[SCAN+rVV10] Mg2NF in #227: energy of formation = -2.00 eV per atom
[HSE] PtNiCoSi3 in #6 (remark: doubtful: it includes the strain energy of another functional's geometry): energy of formation = -0.48 eV per atom
[GGA-PBEsol] AlV3 in #65: energy of formation = -0.09 eV per atom
[GGA-PBEsol] ordered Fe3Al0.5Ga0.5Si2 in #191: energy of formation = -0.40 eV per atom
[r²SCAN] HfZrSbAs in P-6m2: energy of formation = -1.04 eV per atom
[rVV10] ordered Sn0.5Ge0.5Sb2Te4 in #6, freestanding sheet, 1-layer: energy of formation = -0.07 eV per atom
[r²SCAN+rVV10] VPd3 in Pm-3m: energy of formation = -0.26 eV per atom
[DFT-LDA] ordered Cd0.5Hg0.5S0.25Te0.75 in #160 (remark: doubtful: it includes the strain energy of another functional's geometry): energy of formation = -0.24 eV per atom
[MACE-MPA-0 (machine-learned potential)] silver(II) sulphate in #82 (remark: doubtful: it relaxed to a cell whose proportions differ from the given one's by over 8%): energy of formation = -1.08 eV per atom
[HSE] Cr5V4 in #139 (remark: doubtful: it includes the strain energy of another functional's geometry): energy of formation = 0.50 eV per atom
[r²SCAN] In3P2Sb in #36: energy of formation = -0.29 eV per atom
[r²SCAN+SOC] AuSrP in #198 (remark: doubtful: it includes the strain energy of another functional's geometry): energy of formation = -0.95 eV per atom
[GGA-PBEsol] RhFe7Mn4Si4 in #215: energy of formation = -0.41 eV per atom
[r²SCAN] Bi4PbAlSr2 in #51: energy of formation = -0.40 eV per atom
[MACE-MPA-0 (machine-learned potential)] Ni5FeMn4 in #10: energy of formation = -0.02 eV per atom
[HSE] Mn2Ge in #139 (remark: doubtful: it includes the strain energy of another functional's geometry): energy of formation = -0.02 eV per atom